Simulation summary

a-InGaZnO4 cooled at a rate of 3 × 10¹² K/s, O atom (bonded to 1 In and 2 Ga at 1.86 to 2.19 Å), defect-free, quenched sample 2 by r2SCAN (remark: such values missed their lab check; a learned potential made the glass) → quadrupole coupling C_Q of ¹⁷O 5.78 MHz, field-gradient asymmetry η 0.48
reaction Rh(cod)(Cp)* → Rh(cyclo[CCH2CH2CHCHCH2CH2CH])(Cp)* + H* on Rh(211), cod: 1,5-cyclooctadiene by optB88-vdW//rev-vdW-DF2 (remark: the same calculation in rev-vdW-DF2 missed its lab check) → activation barrier from the adsorbed reactant 0.42 eV, energy of the transition state relative to the gas-phase reactant -2.65 eV
conversion of the ring species cyclo[C(CH2CH3)CH2CH2CH2CH]* to cyclo[C(CH2CH3)CH2CH2CHCH]* with release of H* onto Ni(111) by RPBE//rev-vdW-DF2 (remark: the reactant is unbound in this method, so this means little) → activation barrier from the adsorbed reactant 0.33 eV
otherwise H-covered Si(001)-(2×1) with SB steps (rebonded), reaction SiHCl3(g) → SiHCl2* + Cl* (dissociative adsorption) at two neighbouring rebonded atoms at a step's foot (bare Ge and bare Ge), 4.73 nm² cell by r2SCAN+rVV10 (remark: this method missed its lab check on barriers) → activation barrier (from the adsorbed state) 0.26 eV, transition-state energy (relative to the separated reactants) -0.13 eV, reverse barrier 1.67 eV, overall barrier (largest rise from any state to a later one) 0.26 eV
SiF3(OSiH3) + H2O → SiH3(OH) + SiF3(OH) (in water), undissociated molecules at 1 mol/L in pure water, no explicit solvent by ωB97M-V/C-PCM//B3LYP-D4 (remark: checked against only a few measurements) → Gibbs energy of reaction at 25 °C 2.2 kJ/mol
amorphous In-Zn mixed oxide with a molar In-to-Zn ratio of 1:3, Zn atom (neighbours O at 1.89, 1.93, 1.95 and 1.95 Å; nearest metal Zn at 2.73 Å; 4.03 Å from the defect) at interstitial H (charge 0; as H on metal; nearest metals Zn at 1.7 Å, Zn at 2.0 Å, Zn at 2.2 Å, Zn at 2.7 Å and Zn at 2.8 Å) by LAK on r2SCAN geometries (remark: a learned potential made the glass; the structure isn't a minimum in HSE06; the isotropic part lacks core polarization; this form is never the stable one in HSE06) → isotropic ⁶⁷Zn hyperfine coupling 3.1 MHz, principal ⁶⁷Zn hyperfine value (smallest in size) 0.9 MHz, principal ⁶⁷Zn hyperfine value (middle in size) 2.1 MHz, principal ⁶⁷Zn hyperfine value (largest in size) 6.4 MHz
protolytic equilibrium [PO(OH)3] ⇌ [PO2(OH)2]⁻ + H⁺ in aqueous medium by DLPNO-CCSD(T)/CBS//B3LYP-D4 plus ωB97M-V/SMD solvation with no outer waters and a literature proton hydration energy (remark: the same calculation in ωB97M-V/SMD missed its lab check; the method's mean absolute error on like measurements is 4.4 log units) → pKa at 25 °C 1.4
Ru(0001) with its terrace covered by 6.0 Cl per nm², etch step *RuO3 + *Cl → RuO3Cl(g) (the Ru is an adatom, and takes Cl from the terrace), 1.01 nm² cell by RPBE//r2SCAN+rVV10 (remark: not checked against measurements; the product is barely a minimum) → reaction energy (to the adsorbed products, before desorption) 0.69 eV